Calculated properties

| compound | symmetry | case | theory | remark | result | observed |
|---|---|---|---|---|---|---|
| rhombohedral Ni<sub>9</sub>Mg<sub>2</sub>Pr | R-3m | - | DFT-r2SCAN | - | compression modulus 143 GPa | - |
| orthorhombic PtCa | Cmcm | - | DFT-r2SCAN | - | formation energy per atom -0.94 eV per atom | - |
| monoclinic NiCo<sub>3</sub>Si<sub>4</sub> | P2<sub>1</sub> | - | DFT-r2SCAN | - | theoretical density 6.79 g/cm3; energy relative to competing phases 13 meV atom⁻¹; E<sub>coh</sub> 5.15 eV per atom; N(E<sub>F</sub>) 0.41 per eV per atom | - |
| Hg3BeSe4 | I-42m | - | DFT-HSE06 | - | calculated band-gap energy 0.80 eV | - |
| La2Th | Immm | (130) surface | r2SCAN+rVV10 | - | surface energy per unit area 0.98 J/m^2 | - |
| tetragonal Mo<sub>8</sub>Ge<sub>8</sub>Si<sub>7</sub>As | I4mm | - | DFT-r2SCAN | - | theoretical density 7.81 g/cm3; E<sub>coh</sub> 4.89 eV per atom; N(E<sub>F</sub>) 0.188 per eV per atom | - |
| trigonal TcPbO<sub>3</sub> | P31c | - | DFT-r2SCAN | - | compression modulus 84 GPa | - |
| Ba2GaIrO2 | P4/nmm | - | DFT-r2SCAN | - | atomic volume 20.1 Å³/atom | - |
| hexagonal AlFe<sub>3</sub>Sc<sub>2</sub> | P6<sub>3</sub>/mmc | (11-21) surface plane | DFT-r2SCAN | - | surface energy per unit area 1.98 J/m^2 | - |
| tetragonal Pd<sub>3</sub>Zr<sub>2</sub>Hf | P4mm | - | DFT-r2SCAN | - | net spin moment 0.00 μ_B/atom | - |
| trigonal GeW<sub>18</sub>S<sub>35</sub> | P3m1 | - | vdW-DF3-opt2 | - | net spin moment 0.00 μ_B/atom | - |
| cubic Sc<sub>4</sub>MnMgSe<sub>8</sub> | F-43m | - | DFT-r2SCAN | - | formation energy per atom -1.76 eV per atom | - |
| triclinic Nb<sub>3</sub>BiO<sub>10</sub> | P-1 | - | DFT-r2SCAN | - | theoretical density 6.20 g/cm3; energy relative to competing phases 89 meV atom⁻¹; E<sub>coh</sub> 5.91 eV per atom | - |
| triclinic AgAsS<sub>2</sub> | P-1 | - | DFT-PBEsol | - | formation energy per atom -0.10 eV per atom | - |
| tetragonal lithium thiogallate | I-42d | - | G₀W₀@r2SCAN (with r2SCAN's spin-orbit coupling added) | - | calculated E<sub>g</sub>^dir (G0W0+SOC) 4.87 eV; calculated minimum direct gap minus fundamental gap from G0W0 with spin-orbit coupling 0.00 eV | - |
| rhombohedral UCeSb<sub>2</sub> | R-3m | - | DFT-r2SCAN | - | theoretical density 7.86 g/cm3; energy relative to competing phases 10 meV atom⁻¹; E<sub>coh</sub> 4.70 eV per atom | - |
| orthorhombic GaZn<sub>2</sub>SbN<sub>4</sub> | Pna2<sub>1</sub> | N vacancy (V<sub>N</sub>) | a hydrogen-like model (on r2SCAN+rVV10's band mass) | a hydrogen-like estimate | depth of the deepest anion vacancy level from the nearest band edge (DD-RSH-CAM) 0.02 eV; donor ionisation energy E<sub>C</sub> − E<sub>D</sub> calculated with DD-RSH-CAM 0.02 eV | - |
| tetragonal Sn<sub>7</sub>Fe<sub>5</sub> | I4mm | - | DFT-r2SCAN | - | compression modulus 65 GPa | - |
| trigonal CdMgCa<sub>3</sub>O<sub>5</sub> | P3m1 | - | DFT-HSE06 | - | minimum vertical separation between the two lowest conduction bands near the CBM (HSE06, up to 5 eV) 1.55 eV | - |
| trigonal Zr<sub>21</sub>Si<sub>6</sub>C<sub>6</sub>N<sub>22</sub> | P-3m1 | - | DFT-PBEsol | - | atomic volume 11.5 Å³/atom | - |
| B-type yttrium oxide | - | - | r2SCAN0 | - | calculated minimum vertical gap between the valence and conduction bands 6.97 eV; calculated fundamental gap including spin–orbit effects 6.75 eV; theoretical density 5.52 g/cm3 | density 5.43 g/cm³ (monoclinic); Y2O3 (Ia-3): band gap 5.6 eV (approximate); Y2O3 (cubic, Ia-3): band gap 5.6 eV |
| monoclinic Nb<sub>2</sub>Hf<sub>4</sub>KN<sub>9</sub> | C2/m | He interstitial (He<sub>i</sub>) | revTPSS | - | net cell magnetic moment change ΔM for one added He atom 0.00 μ_B | - |
| tetragonal CuNi<sub>5</sub>Ge<sub>2</sub> | I4/mmm | (213) surface plane, no spin | DFT-r2SCAN | - | surface energy per unit area 1.90 J/m^2 | - |
| hexagonal holmium digallide | P6/mmm | - | DFT-HSE06 | - | formation energy per atom -0.72 eV per atom | - |
| hexagonal Mo<sub>2</sub>CuN<sub>3</sub> | P-6m2 | - | DFT-r2SCAN | - | compression modulus 283 GPa | - |
| orthorhombic Y<sub>5</sub>Ge<sub>4</sub> | Cmce | - | DFT-r2SCAN | - | mean energy for a set of vacant lattice sites 1.58 eV | - |
| Pb2Ti4O9F2 | C2/m | - | DFT-r2SCAN | - | formation energy per atom -2.97 eV per atom | - |
| rhombohedral Mo<sub>7</sub>N<sub>13</sub> | R3m | - | r2SCAN+rVV10 | - | theoretical density 7.50 g/cm3; energy relative to competing phases 34 meV atom⁻¹; E<sub>coh</sub> 5.70 eV per atom; N(E<sub>F</sub>) 0.05 per eV per atom | - |
| orthorhombic Ca<sub>2</sub>PN<sub>3</sub> | Cmce | - | DFT-r2SCAN | - | atomic volume 12.5 Å³/atom | - |
| monoclinic Si<sub>6</sub>C<sub>6</sub>H<sub>7</sub> | Cm | - | DFT-r2SCAN | - | formation energy per atom -0.20 eV per atom | - |
| hexagonal Pt<sub>2</sub>Ni<sub>2</sub>As<sub>5</sub> | P-6m2 | - | DFT-r2SCAN | - | compression modulus 131 GPa | - |
| BaLaPdPt | Pmmn | - | r2SCAN+rVV10 | - | atomic volume 27.3 Å³/atom | - |